* Ba₂FeNbO₆ (barium iron niobium oxide) [P4/mmm, #123], +3.6% uniaxial deformation along [001]: AM05+U (remark: not the ground state) density of states within about 0.2 eV of the Fermi level 0.048 states/eV per atom, spin polarisation near the Fermi level 9.45 %, largest spin moment on one atom 4.249 μB